Simulation summary

With r²SCAN+rVV10, we obtain for the reaction Hf(NMe2)4 → HfC8H24N4(H)* (in which the surface's O-H bond parts, with what it took from the surface in brackets; Hf(NMe2)4 = tetrakis(dimethylamido)hafnium) at a full inhibitor layer of CF3C2H4SH (bound by CF3C2H4SH + OH* → C3H4SF3* + H2O; 3.3 per nm²) on amorphous HfO2 film surface with an areal OH density of 6.7/nm² (1.19 nm² periodic slab model) (remark: not checked against measurements; one patch of a glass that a learned potential made) an energy of the adsorbed products relative to the separated reactants of -1.52 eV.